DFT results

At the r2SCAN level, LaPtP in P6_3/mmc (at the lattice parameters of LaPtAs) shows a calculated band gap Eg of 0.00 eV.
According to PET-MAD-S 1.6 (machine-learned potential), Ba3Zn in P4/mmm has a Γ-point frequency of the computational cell's topmost phonon branch of 97.40 cm⁻¹.